Calculated properties

crystal  space group  system  lab value  method  remark  surface formation energy [J/m^2]
Co₄ScGe₆(100) surface  I4̄2m, No. 121  no spin  -  r²SCAN  -  1.28
Ni₃B(010) surface  Pnma, No. 62  no spin  -  r²SCAN  -  2.66
AlCo₃Fe₂(100) surface  Cmmm, No. 65  -  -  r²SCAN  -  2.60
ordered YTe₀.₅S₀.₅(022̄1) surface  R3m, No. 160  -  -  r²SCAN  -  0.91
MgY₃N(010) surface  Imma, No. 74  -  -  r²SCAN  -  1.05
Ta₅TiC₆(131) surface  C2/m, No. 12  -  -  r²SCAN  -  1.78
Co₂₃Hf₆(111) surface  Fm3̄m, No. 225  -  -  r²SCAN  -  2.58
ilmenite-type CdGeO₃(101̄1) surface  -  -  -  r²SCAN  -  0.97
PbTe₂(112) surface  I4/mcm, No. 140  -  -  r2SCAN+rVV10  -  0.33
PtCaSb(201) surface  Pnma, No. 62  -  -  r2SCAN+rVV10  -  1.07
CdMg₂Se₃(133̄) surface  Cc, No. 9  -  -  r²SCAN  -  0.49
orthorhombic KSCN(012) surface  -  -  -  r²SCAN  -  0.17
Al₂Ca₃O₆(101) surface  I4/mmm, No. 139  -  -  r²SCAN  -  1.06
Rh₃Mn(111) surface  Pm3̄m, No. 221  -  -  r²SCAN  -  2.01
Al₃Mn(112̄1) surface  P6̄m2, No. 187  -  -  r²SCAN  -  1.34
CuMn₂Ti₃P₆O₂₄(1̄11) surface  P1, No. 1  -  -  r²SCAN  may be polar  1.30
D019 Co₃W(0001) surface  -  -  -  r²SCAN  -  2.81
GaAuFe₂Te₄(102) surface  I4̄2m, No. 121  -  -  r2SCAN+rVV10  -  0.41
RuY₃(010) surface  Pnma, No. 62  -  -  r²SCAN  -  1.06
In₇Te(210) surface  Fm3̄m, No. 225  -  -  r2SCAN+rVV10  -  0.44
W2Mn3Si  P63/mmc  (10-12) surface  -  r²SCAN  -  2.83
AuSr₂Sb(331) surface  Fm3̄m, No. 225  -  -  r2SCAN+rVV10  -  0.70
Al₂V₄CN(0001) surface  P3̄m1, No. 164  -  -  r²SCAN  -  2.57
NaCl(213̄0) surface  P6₃/mmc, No. 194  -  NaCl (phase not stated): surface energy = 0.3 J/m² (single crystal, 77 K, fracture surface energy, in liquid N2, cleavage fracture)  r²SCAN  -  0.20
Fe6GeB2  Immm  (112) surface  -  r²SCAN  -  1.97
PtSi₃P₂(1̄12) surface  P1, No. 1  -  -  r²SCAN  -  1.28
GaNbGe(010) surface  Cmcm, No. 63  -  -  r²SCAN  -  1.16
NiAs-type TiSb(101̄2) surface  -  -  -  r²SCAN  -  1.15
zinc-blende GaP  F-43m  (331) surface  GaP (F-43m): surface energy = 2.6 J/m² (single crystal, (100) face, indentation bend fracture)  r²SCAN  may be polar  1.23
Th₂YSi₂(301) surface  P4/mbm, No. 127  -  -  r²SCAN  -  1.44
Au₈Ir(411) surface  I4/mmm, No. 139  -  -  r²SCAN  -  1.05
OsGa2  Fddd  (001) surface  -  r²SCAN  -  1.97